Simulation summary

Crystal & Space group & Theory & Result \\
\hline
La2CoMnO6 & P21/c & HSE06 & E$_g$^HSE06 2.41 eV \\
Na$_2$Ni$_3$Se$_4$ & Immm, #71 & r2SCAN & mass per unit volume 5.21 g/cm3; E$_{hull}$ (compound itself excluded from the hull) 75 meV/atom; crystal binding energy relative to isolated atoms 3.48 eV atom⁻¹ \\
RbAgF$_2$ & Cmcm, #63 & r2SCAN & ΔH$_f$ -2.0 eV atom⁻¹ \\
Ba$_2$Mg$_{12}$Ru$_3$Sn$_2$ & R$\bar{3}$m, #166 & r2SCAN & mass per unit volume 4.31 g/cm3; crystal binding energy relative to isolated atoms 2.75 eV atom⁻¹; density of states at the Fermi level 0.37 per eV per atom \\
K$_2$BaWO$_5$ & Imm2, #44 & r2SCAN & magnetic moment 0.0 μB per atom \\
BaAlH5 & Pna21 & r2SCAN & ΔH$_f$ -0.4 eV atom⁻¹ \\
Mn$_5$Co$_7$B$_6$ & Pmm2, #25 & r2SCAN & maximum local magnetic moment 2.99 μB; magnetic polarization J 1.63 T; magnitude of the spin polarisation P at the Fermi energy 11 %; energy by which FM order is favored over the best competing order 69 meV per magnetic atom \\
Li3Mn4Co5Ge4 & P-43m & PBE & magnetic moment 0.9 μB per atom \\
TlAuS$_2$ & Imma, #74 & r2SCAN & volume 23 A^3/atom \\
La2H2Se & P-3m1 & r2SCAN & magnetic moment 0.0 μB per atom \\
CaBeH$_4$ & Cmcm, #63 & PBE0 & calculated direct band gap 5.86 eV; mass per unit volume 1.39 g/cm3 \\
LiIrS2 & P-3m1 & r2SCAN & volume 16 A^3/atom \\
Th$_2$Mn$_2$I & Cmcm, #63 & r2SCAN & maximum local magnetic moment 2.67 μB; magnetic polarization J 0.00 T; magnitude of the spin polarisation P at the Fermi energy 0.0 %; energy by which FM order is favored over the best competing order -154 meV per magnetic atom \\
V$_2$Tc$_2$O$_9$ & Immm, #71 & r2SCAN+U & mass per unit volume 4.05 g/cm3; E$_{hull}$ (compound itself excluded from the hull) 49 meV/atom \\
N$_2$S$_6$O$_4$ & P1, #1 & r2SCAN+D4 & calculated E$_g$ 2.0 eV \\
Sr$_2$Ca & P$\bar{3}$m1, #164 & r2SCAN+rVV10 & volume 51 A^3/atom \\
LuBi$_2$O$_4$Br & P4/mmm, #123 & r2SCANh & magnetic moment 0.0 μB per atom \\
K$_2$Lu$_2$GeSe$_5$ & R3m, #160 & r2SCAN+rVV10 & magnetic moment 0.0 μB per atom \\
Mn4Al & P21/m & r2SCAN & magnetic moment 0.0 μB per atom \\
Sr$_2$NbMoO$_6$ & C2, #5 & r2SCAN & ΔH$_f$ -2.9 eV atom⁻¹ \\
Na$_2$Ba$_2$V$_3$F$_{12}$ & P$\bar{3}$, #147 & r2SCAN+U & magnetic moment 0.0 μB per atom \\
Sr$_3$V$_2$Re$_2$O$_{12}$ & P4/mmm, #123 & r2SCAN+U & ΔH$_f$ -2.6 eV atom⁻¹ \\
ZrCrGe & Pnma, #62 & PBE & mass per unit volume 7.14 g/cm3; E$_{hull}$ (compound itself excluded from the hull) 53 meV/atom; crystal binding energy relative to isolated atoms 5.17 eV atom⁻¹; density of states at the Fermi level 0.67 per eV per atom \\
MnSbOF$_3$ & P$\bar{1}$, #2 & r2SCAN+rVV10 & ΔH$_f$ -2.3 eV atom⁻¹ \\